DFT results

B$_3$N$_4$Sc (C2/m, no. 12) was studied in rev-vdW-DF2, where its average distance from the Sc site to its 3 nearest neighbors equals 2.165 Å.